GW (G0W0 from HSE06) run on AlN (F-43m, #216) finished: calculated band gap = 5.35 eV; vs experiment: band gap = 5.34 eV (zincblende)
DD-r2SCANH run on cubic perovskite O3SiSr finished: calculated band gap = 6.40 eV
HSE run on Ag3Au2Zn (P4/mmm) finished: calculated band gap = 0.00 eV
SOGGA run on AuScTe2 (I-42d, #122) finished: calculated band gap = 0.92 eV